First-principles data

| compound | symmetry | theory | remark | formation enthalpy [eV per atom] |
|---|---|---|---|---|
| SnPbBiLaO6 | R3 | MACE-MPA-0 (machine-learned potential) | - | -1.99 |
| CuBe | Pm-3m | r2SCAN+D4 | doubtful: it includes the strain energy of another functional's geometry | -0.10 |
| Ru6Nb3TaCa2 | I4mm | r2SCAN | - | -0.27 |
| AgAu8Pd2 | C2/m | rev-vdW-DF2 | doubtful: it includes the strain energy of another functional's geometry | -0.07 |
| Co11Pb3Si2 | P4/mmm | HSE06 | doubtful: it includes the strain energy of another functional's geometry | 0.18 |
| PdPtGe2 | Pmn2_1 | PBEsol | - | -0.52 |
| Al4ScY3 | P4/mmm | HSE06 | doubtful: it includes the strain energy of another functional's geometry | -0.49 |
| Ba2Zn | I4/mcm | optPBE-vdW | doubtful: it includes the strain energy of another functional's geometry | -0.15 |